First-principles data

Task: estimate the r2SCAN result for an In atom (bonded to 5 O; 2.88 Å from the defect) at interstitial H (charge +1; as a hydroxyl; nearest metals Zn at 2.3 Å, Ga at 2.5 Å, Ga at 2.6 Å, In at 2.6 Å and In at 2.9 Å) in In-Ga-Zn oxide (amorphous, 2:1:3 metal atomic ratio) (remark: not checked against measurements; a learned potential made the glass; without the cell's charged background, about 0.2 eV higher per unit of positive charge; with the core hole its sign may differ).
Answer: initial-state In 1s core-level binding energy shift relative to the In average in the defect-free film 0.06 eV and initial-state In 1s core-level shift (CLS) from the same atom's binding energy in the pristine structure 0.09 eV

Q: What does r2SCAN give for an In atom (neighbours O at 2.06, 2.08, 2.12, 2.15 and 2.49 Å; nearest metal In at 3.17 Å; 3.2 Å from the defect) at interstitial H (charge +1; as a hydroxyl; nearest metals In at 2.5 Å, In at 2.6 Å, In at 2.6 Å, In at 2.7 Å and In at 3.2 Å) in In-Ga-Zn oxide (amorphous, 10:1:1 metal atomic ratio) (remark: not checked against measurements; a learned potential made the glass; without the cell's charged background, about 0.2 eV higher per unit of positive charge; with the core hole its sign may differ)?
A: The initial-state In 1s core-level binding energy shift relative to the In average in the defect-free film is 0.30 eV and the initial-state In 1s core-level shift (CLS) from the same atom's binding energy in the pristine structure is 0.32 eV.

Task: estimate the r2SCAN result for an In atom (neighbours O at 2.10, 2.15, 2.18, 2.24 and 2.62 Å; H at 1.82 Å; nearest metal In at 3.26 Å; 1.82 Å from the defect) at an O vacancy holding one H (charge -1; as H on metal; the missing O was bonded to 1 In and 3 Zn; nearest metals Zn at 2.2 Å, Zn at 2.2 Å, Zn at 2.2 Å, In at 2.3 Å and Zn at 2.7 Å) in amorphous indium zinc oxide with an atomic In:Zn ratio of 1:1 (remark: not checked against measurements; a learned potential made the glass; it may ionize in a larger cell; metals trap two of the electrons, and in HSE06 such forms are almost never as stable as charge +1; without the cell's charged background, about 0.2 eV higher per unit of positive charge; with the core hole its sign may differ).
Answer: initial-state In 1s core-level binding energy shift relative to the In average in the defect-free film 0.19 eV and initial-state In 1s core-level shift (CLS) from the same atom's binding energy in the pristine structure 0.10 eV

Task: estimate the r2SCAN result for an In atom (bonded to 5 O; 3.56 Å from the defect) at an O vacancy holding one H (charge -1; as H on metal; the missing O was bonded to 1 In and 3 Zn; nearest metals Zn at 1.3 Å, In at 2.0 Å, Zn at 2.1 Å, Zn at 2.3 Å and Zn at 3.1 Å) in amorphous indium zinc oxide with an atomic In:Zn ratio of 1:3 (remark: not checked against measurements; a learned potential made the glass; it may ionize in a larger cell; metals trap two of the electrons, and in HSE06 such forms are almost never as stable as charge +1; without the cell's charged background, about 0.2 eV higher per unit of positive charge; with the core hole its sign may differ).
Answer: initial-state In 1s core-level binding energy shift relative to the In average in the defect-free film -0.04 eV and initial-state In 1s core-level shift (CLS) from the same atom's binding energy in the pristine structure 0.07 eV

Task: estimate the r2SCAN result for an In atom (bonded to 6 O; 3.15 Å from the defect) at an O vacancy with one H 3.1 Å away (charge -1; as H on metal; the missing O was bonded to 1 In, 1 Ga and 2 Zn; the metals nearest to the vacant site are In at 1.7 Å, In at 2.1 Å, Zn at 2.2 Å, Ga at 2.7 Å and Zn at 3.2 Å) in amorphous In-Ga-Zn oxide (In:Ga:Zn = 1:1:2) (remark: not checked against measurements; a learned potential made the glass; metals trap two of the electrons, and in HSE06 such forms are almost never as stable as charge +1; includes a lasting rearrangement of the glass; without the cell's charged background, about 0.2 eV higher per unit of positive charge; with the core hole its sign may differ).
Answer: initial-state In 1s core-level binding energy shift relative to the In average in the defect-free film 0.24 eV and initial-state In 1s core-level shift (CLS) from the same atom's binding energy in the pristine structure 0.41 eV

Q: What does r2SCAN give for an In atom (neighbours O at 2.09, 2.18, 2.27, 2.28 and 2.38 Å; H at 1.79 Å; nearest metal Zn at 2.95 Å; 1.79 Å from the defect) at an O vacancy with one H 3.0 Å away (charge -1; as H on metal; the missing O was bonded to 1 Ga and 2 Zn; the metals nearest to the vacant site are Ga at 1.6 Å, Zn at 1.7 Å, Zn at 2.0 Å, Zn at 3.0 Å and Zn at 3.2 Å) in In-Ga-Zn oxide (amorphous, 5:1:3 metal atomic ratio) (remark: not checked against measurements; a learned potential made the glass; it may ionize in a larger cell; metals trap two of the electrons, and in HSE06 such forms are almost never as stable as charge +1; without the cell's charged background, about 0.2 eV higher per unit of positive charge; with the core hole its sign may differ)?
A: The initial-state In 1s core-level binding energy shift relative to the In average in the defect-free film is -0.25 eV and the initial-state In 1s core-level shift (CLS) from the same atom's binding energy in the pristine structure is -0.34 eV.

Task: estimate the r2SCAN result for an In atom (bonded to 5 O; 3.55 Å from the defect) at interstitial H (charge -1; as H on metal; nearest metals In at 1.9 Å, In at 2.8 Å, In at 2.8 Å, In at 3.1 Å and In at 3.5 Å) in amorphous In2O3 (remark: not checked against measurements; a learned potential made the glass; usually not the lowest form at this charge; without the cell's charged background, about 0.2 eV higher per unit of positive charge; with the core hole its sign may differ).
Answer: initial-state In 1s core-level binding energy shift relative to the In average in the defect-free film 0.12 eV and initial-state In 1s core-level shift (CLS) from the same atom's binding energy in the pristine structure 0.00 eV

Q: What does r2SCAN give for an In atom (bonded to 5 O; 3.35 Å from the defect) at an O vacancy holding two H (charge +2; as one H on metal and a hydroxyl; the missing O was bonded to 2 In and 1 Zn; nearest metals Zn at 1.8 Å, In at 2.2 Å, In at 2.5 Å, In at 3.4 Å and In at 3.4 Å) in amorphous In-Zn oxide (In:Zn = 5:1) (remark: not checked against measurements; a learned potential made the glass; without the cell's charged background, about 0.2 eV higher per unit of positive charge; with the core hole its sign may differ)?
A: The initial-state In 1s core-level binding energy shift relative to the In average in the defect-free film is 0.44 eV and the initial-state In 1s core-level shift (CLS) from the same atom's binding energy in the pristine structure is 0.03 eV.

Q: What does r2SCAN give for an In atom (bonded to 4 O and 1 H; to 5 O without the defect; 2.03 Å from the defect) at an O vacancy holding two H (charge +2; as one H on metal and a hydroxyl; the missing O was bonded to 2 In and 1 Zn; nearest metals Zn at 1.9 Å, In at 2.0 Å, In at 2.0 Å, In at 3.2 Å and Zn at 3.9 Å) in amorphous indium zinc oxide with an atomic In:Zn ratio of 1:2 (remark: not checked against measurements; a learned potential made the glass; without the cell's charged background, about 0.2 eV higher per unit of positive charge; with the core hole its sign may differ)?
A: The initial-state In 1s core-level binding energy shift relative to the In average in the defect-free film is 0.76 eV and the initial-state In 1s core-level shift (CLS) from the same atom's binding energy in the pristine structure is 0.74 eV.

Q: What does r2SCAN give for an In atom (bonded to 6 O; to 5 O without the defect; 2.69 Å from the defect) at an O vacancy holding two H (charge +2; as one H on metal and a hydroxyl; the missing O was bonded to 3 In and 1 Zn; nearest metals In at 2.1 Å, In at 2.1 Å, In at 2.6 Å, Zn at 2.9 Å and In at 3.2 Å) in amorphous indium zinc oxide with an atomic In:Zn ratio of 2:1 (remark: not checked against measurements; a learned potential made the glass; without the cell's charged background, about 0.2 eV higher per unit of positive charge; with the core hole its sign may differ)?
A: The initial-state In 1s core-level binding energy shift relative to the In average in the defect-free film is 0.50 eV and the initial-state In 1s core-level shift (CLS) from the same atom's binding energy in the pristine structure is 0.49 eV.

Task: estimate the r2SCAN result for an In atom (bonded to 4 O; to 5 O without the defect; 2.50 Å from the defect) at an O vacancy holding one H (charge +1; as H on metal; the missing O was bonded to 2 In and 2 Zn; nearest metals Zn at 1.9 Å, Zn at 1.9 Å, In at 2.1 Å, In at 2.5 Å and Zn at 3.7 Å) in In-Ga-Zn oxide (amorphous, 3:1:1 metal atomic ratio) (remark: not checked against measurements; a learned potential made the glass; without the cell's charged background, about 0.2 eV higher per unit of positive charge; with the core hole its sign may differ).
Answer: initial-state In 1s core-level binding energy shift relative to the In average in the defect-free film -0.05 eV and initial-state In 1s core-level shift (CLS) from the same atom's binding energy in the pristine structure 0.05 eV

Q: What does r2SCAN give for an In atom (bonded to 5 O; to 6 O without the defect; 2.55 Å from the defect) at an O vacancy holding two H (charge +2; as one H on metal and a hydroxyl; the missing O was bonded to 1 In and 2 Ga; nearest metals Ga at 1.8 Å, Ga at 1.9 Å, In at 2.5 Å, Ga at 3.2 Å and Ga at 3.6 Å) in amorphous In-Ga oxide (In:Ga = 1:5) (remark: not checked against measurements; a learned potential made the glass; without the cell's charged background, about 0.2 eV higher per unit of positive charge; with the core hole its sign may differ)?
A: The initial-state In 1s core-level binding energy shift relative to the In average in the defect-free film is 0.28 eV and the initial-state In 1s core-level shift (CLS) from the same atom's binding energy in the pristine structure is 0.42 eV.

Q: What does r2SCAN give for an In atom (bonded to 6 O; 3.85 Å from the defect) at an O vacancy with one H 2.6 Å away (charge -1; as H on metal; the missing O was bonded to 2 In and 2 Zn; the metals nearest to the vacant site are Zn at 1.6 Å, In at 1.9 Å, In at 2.1 Å, Zn at 2.5 Å and Zn at 3.5 Å) in In-Ga-Zn oxide (amorphous, 2:1:1 metal atomic ratio) (remark: not checked against measurements; a learned potential made the glass; metals trap two of the electrons, and in HSE06 such forms are almost never as stable as charge +1; without the cell's charged background, about 0.2 eV higher per unit of positive charge; with the core hole its sign may differ)?
A: The initial-state In 1s core-level binding energy shift relative to the In average in the defect-free film is -0.01 eV and the initial-state In 1s core-level shift (CLS) from the same atom's binding energy in the pristine structure is 0.10 eV.

Task: estimate the r2SCAN result for an In atom (bonded to 5 O; to 6 O without the defect; 3.50 Å from the defect) at an O vacancy (charge +2; the missing O was bonded to 1 In and 2 Ga; nearest metals Ga at 2.1 Å, Ga at 2.4 Å, Ga at 2.8 Å, In at 3.2 Å and Ga at 3.4 Å) in amorphous indium gallium oxide with an atomic In:Ga ratio of 1:2 (remark: not checked against measurements; a learned potential made the glass; includes a lasting rearrangement of the glass; without the cell's charged background, about 0.2 eV higher per unit of positive charge; with the core hole its sign may differ).
Answer: initial-state In 1s core-level binding energy shift relative to the In average in the defect-free film 0.39 eV and initial-state In 1s core-level shift (CLS) from the same atom's binding energy in the pristine structure 0.21 eV

Q: What does r2SCAN give for an In atom (bonded to 6 O; 3.28 Å from the defect) at an O vacancy holding one H (charge +1; as H on metal; the missing O was bonded to 1 In, 1 Ga and 2 Zn; nearest metals Zn at 1.9 Å, Zn at 1.9 Å, In at 2.2 Å, Ga at 2.5 Å and Ga at 3.6 Å) in In-Ga-Zn oxide (amorphous, 1:4:1 metal atomic ratio) (remark: not checked against measurements; a learned potential made the glass; without the cell's charged background, about 0.2 eV higher per unit of positive charge; with the core hole its sign may differ)?
A: The initial-state In 1s core-level binding energy shift relative to the In average in the defect-free film is 0.40 eV and the initial-state In 1s core-level shift (CLS) from the same atom's binding energy in the pristine structure is 0.10 eV.

Q: What does r2SCAN give for an In atom (with a share of the trapped electrons; neighbours O at 2.13, 2.19, 2.23, 2.30 and 2.47 Å; nearest metal Zn at 2.66 Å; 2.08 Å from the defect) at an O vacancy (charge 0; the missing O was bonded to 2 In, 1 Ga and 1 Zn; nearest metals Zn at 1.7 Å, In at 2.1 Å, In at 2.1 Å, Ga at 2.5 Å and In at 3.3 Å) in In-Ga-Zn oxide (amorphous, 1:2:1 metal atomic ratio) (remark: not checked against measurements; a learned potential made the glass; with the core hole its sign may differ)?
A: The initial-state In 1s core-level binding energy shift relative to the In average in the defect-free film is -0.13 eV and the initial-state In 1s core-level shift (CLS) from the same atom's binding energy in the pristine structure is 0.15 eV.